{"formula": "Sc2SnC", "sg": "R-3m", "xc": "DFT-r2SCAN", "average Bader volume of Sc [Å3]": 10.9, "average Bader volume of Sn [Å3]": 33.1, "average Bader volume of C [Å3]": 18.2}
{"formula": "K3NaAm2O6", "sg": "No. 15", "xc": "DFT-r2SCAN", "average Bader volume of K [Å3]": 18.8, "average Bader volume of Na [Å3]": 8.6, "average Bader volume of Am [Å3]": 16.4, "average Bader volume of O [Å3]": 16.1}
{"formula": "LaPt2O4", "sg": "No. 88", "xc": "DFT-r2SCAN", "average Bader volume of La [Å3]": 17.3, "average Bader volume of Pt [Å3]": 15.5, "average Bader volume of O [Å3]": 10.9}
{"formula": "YbMn6Ge6", "sg": "No. 38", "xc": "DFT-r2SCAN", "average Bader volume of Yb [Å3]": 15.0, "average Bader volume of Mn [Å3]": 12.3, "average Bader volume of Ge [Å3]": 18.9}
{"formula": "NpBr3Cl", "sg": "No. 51", "xc": "r2SCAN+rVV10", "average Bader volume of Np [Å3]": 19.6, "average Bader volume of Br [Å3]": 37.5, "average Bader volume of Cl [Å3]": 33.4}
{"formula": "TiV3Fe4", "sg": "P4/mmm", "xc": "DFT-r2SCAN", "average Bader volume of Ti [Å3]": 10.2, "average Bader volume of V [Å3]": 10.7, "average Bader volume of Fe [Å3]": 15.2}
{"formula": "Sr2Pd3Bi2", "sg": "No. 12", "xc": "r2SCAN+rVV10", "average Bader volume of Sr [Å3]": 19.4, "average Bader volume of Pd [Å3]": 23.8, "average Bader volume of Bi [Å3]": 30.5}
{"formula": "LaSc3Al8", "sg": "No. 160", "xc": "DFT-r2SCAN", "average Bader volume of La [Å3]": 22.8, "average Bader volume of Sc [Å3]": 13.3, "average Bader volume of Al [Å3]": 21.0}
{"formula": "FeAlF5", "sg": "No. 71", "xc": "r2SCAN+U", "average Bader volume of Fe [Å3]": 10.2, "average Bader volume of Al [Å3]": 3.0, "average Bader volume of F [Å3]": 13.9}
{"formula": "LiSrMnCl6", "sg": "C2", "xc": "r2SCAN+U+rVV10", "average Bader volume of Li [Å3]": 3.5, "average Bader volume of Sr [Å3]": 19.2, "average Bader volume of Mn [Å3]": 9.5, "average Bader volume of Cl [Å3]": 30.9}
{"formula": "Zr6AlSb2", "sg": "No. 189", "xc": "DFT-r2SCAN", "average Bader volume of Zr [Å3]": 18.8, "average Bader volume of Al [Å3]": 23.6, "average Bader volume of Sb [Å3]": 32.1}
{"formula": "LiAgCu2O2", "sg": "Ibam", "xc": "DFT-r2SCAN", "average Bader volume of Li [Å3]": 3.0, "average Bader volume of Ag [Å3]": 17.2, "average Bader volume of Cu [Å3]": 13.6, "average Bader volume of O [Å3]": 12.4}